First-principles data

When the dissociation of adsorbed NH3 into adsorbed NH2 and H on CH2CHCH2-precovered Ir(211) (1.8 CH2CHCH2 per nm²) (periodic surface cell of 1.09 square nanometres) is calculated with r²SCAN+rVV10//rev-vdW-DF2 (remark: the same calculation in rev-vdW-DF2 missed its lab check on clean surfaces' barriers; any barrier to entering the layer is left out), the energy of the transition state relative to the gas-phase reactant is -0.28 eV.

We ran rev-vdW-DF2 on the reaction Ru(CH3)Cp(CO)2* → Ru(CH2)Cp(CO)2* + H* on Ru(0001) precovered with 6.3 CH3 per nm² (periodic surface cell of 1.59 square nanometres) (remark: this method missed its lab check on clean surfaces' barriers; the barrier may be too high, as the path starts above the reactants' lowest state; the layer rearranges into a higher form than its reference, and a lower one may exist; the search may have missed a lower arrangement of the layer; any barrier to entering the layer is left out) and found that its energy of the transition state relative to the gas-phase reactant is -0.58 eV.